DFT results

[(RPA+rSE)@PBEsol//r²SCAN+rVV10] GaN (101̄0) surface, bare before adsorption, with 4.1 × 10¹⁴ H atoms/cm² adsorbed, reaction 1/2 H2(g) → H(surface), 0.99 nm^2 surface supercell (remark: not checked against measurements): integral reaction energy at this coverage, averaged from zero coverage = -0.89 eV
[HSE06//r²SCAN+rVV10] α-quartz SiO₂(0001), F coverage 9.7 nm⁻², following replacement of 1.4 O nm⁻² with 2 F per replaced O, reaction O(surface) + 2 HF(g) → 2 F(surface) + H2O(g), 1.44 nm^2 surface supercell (remark: not checked against measurements): integral reaction energy at this coverage, averaged from zero coverage = -0.65 eV, ΔEr averaged over the coverage interval starting at 0.7 nm⁻² and ending at this coverage = -0.69 eV
[RPA@PBEsol//r²SCAN+rVV10] rearranged form of bare β-Si3N4(0001), after adsorbing 1.3 HF per nm², reaction HF(g) → HF(surface, split or whole), 1.50 nm² cell (remark: not checked against measurements; its edge-sharing tetrahedra may be unusually reactive): integral reaction energy at this coverage, averaged from zero coverage = -4.14 eV
[r²SCAN+rVV10] Ge(111), each top Ge atom capped by one Cl, after adsorption of 4.8 Cl nm⁻², reaction Cl(g) → Cl(surface), 1.25 nm^2 surface supercell (remark: this method missed its lab check on metals; a rebuilt layer, which a real surface needn't reach): integral reaction energy at this coverage, averaged from zero coverage = -2.33 eV